DFT results

Calculations on cubic hafnium oxide with DFT-PBEsol (remark: doubtful) yield a formation energy of -3.51 eV/atom. Measurements on HfO2 (phase not stated) find a formation enthalpy of -3.924 eV/atom (298 K). With DFT (LDA), we obtain for a sheet of PtTe (two layers, turned 180°, Te over Pt) a calculated band gap of 0.00 eV. With r2SCAN+rVV10, we obtain for a sheet of CrPCl (two layers, turned 180°, P over Cl) (remark: doubtful) an ionization potential (IP) of 6.79 eV. Calculations on Co6AgIr (space group P-6m2) (1 + 1 superlattice) with PET-OMat-S (machine-learned potential) yield a ΘD (elastic) of 363.3 K. Calculations on HfZrVN3 (hafnium zirconium vanadium nitride) (space group P3m1, trigonal) with hybrid DFT (HSE06) (remark: doubtful) yield a calculated band gap of 0.00 eV. Calculations on an atomically thin sheet of SeTeZr (bilayer, 180° twist, Te above a hollow site) with HSEsol (remark: doubtful) yield an ionization potential (IP) of 5.78 eV. Calculations on HfMoC2 (hafnium molybdenum carbide) (space group P-3m1, trigonal) with DFT (r2SCAN) yield a calculated band gap of 0.00 eV. With DFT (r2SCAN), we obtain for ordered Ta0.5Nb0.5O2F (space group P4/mmm, tetragonal) (superlattice, 1/1 stacking) (remark: doubtful: it includes the strain energy of another functional's geometry) a formation energy of -3.04 eV/atom. Calculations on LaLuY2O6 (lanthanum lutetium yttrium oxide) (space group P3m1, trigonal) (superlattice, 1/1 stacking) with MACE-MPA-0 (machine-learned potential) yield a formation energy of -3.63 eV/atom. Calculations on palladium (Pd) with DFT (r2SCAN) (remark: doubtful) yield a DOS near EF (about ±0.4 eV) of 1.593 states/eV per atom. With PET-OMat-S (machine-learned potential), we obtain for AgCuPdSn intermetallic (space group Pm, monoclinic) a compression modulus of 108 GPa. Calculations on CsRbCa2Y2Te6 (space group C2/m) (2 + 2 superlattice) with DFT-PBE yield a formation energy of -1.33 eV/atom. Calculations on CuCoNiGe2 (space group Pm) (2 + 2 superlattice) with SevenNet-l3i5 (machine-learned potential) yield a formation energy of -0.24 eV/atom. With GLLB-SC, we obtain for ferroelectric LiTaO3 (space group R3c) (remark: doubtful) a mh* (harmonic average over directions) of 2.232 m0. Calculations on chalcopyrite zinc tin antimonide with hybrid DFT (HSE06) yield a calculated band gap of 0.50 eV. Experimentally, it has a band gap of 0.4 eV (chalcopyrite, 298 K). Calculations on CsVI3 (cesium vanadium iodide) (space group P63/mmc, hexagonal) with DFT-PBEsol yield a magnetic moment of 0.60 μ_B/atom.